First-principles data

| compound | space group | case | functional | remark | largest atomic spin magnetic moment [Bohr magnetons] |
|---|---|---|---|---|---|
| laurionite-type BaHOI | - | Y dopant on a Ba site (Y(Ba)), 1 of 8 replaced | HSE06 | doubtful: differences from other cells or methods may come from unequal k-meshes, smearings or other settings | 0.435 |
| MnTeMoO₆ | - | 2D sheet | PBEsol | - | 4.194 |
| MoIr | - | slab model of the (110) surface, ~10 Å thick ({100} of the parent cubic lattice), outermost Ir replaced by Co | HSEsol | doubtful | 2.014 |
| InCrO3 | Pnma | (001) surface, 10.3 Å film | r²SCAN+rVV10 | not the ground state | 2.544 |
| W₃MoS₂Se₆ | No. 187 | neutral native Mo interstitial (Moᵢ), periodic cell with 36 atoms | PBEsol | - | 0.000 |
| MnPdTe | R3m | - | HSE06 | - | 4.523 |
| (010)-oriented SrAgCrTe₃ surface | No. 11 | film thickness 6.3 Å | HSE06 | - | 3.708 |
| chromium oxytrifluoride | No. 76 | - | optB88-vdW+U | - | 1.213 |
| Li₄Fe₃CoO₈ | No. 12 | - | HSE06 | - | 3.991 |
| ZrVI6 | P-31m | - | optB86b-vdW | not the ground state | 2.430 |
| (010)-oriented MnZnF₄ surface | No. 14 | film thickness 4.8 Å | PBEsol | not the ground state | 4.000 |
| copper(II) metasilicate | No. 11 | - | rev-vdW-DF2 | not the ground state | 0.634 |